r2SCAN meta-GGA run on PdAg2P2O7 (C2/c) (remark: without LO-TO splitting) finished: highest Γ-point phonon frequency = 1163 cm⁻¹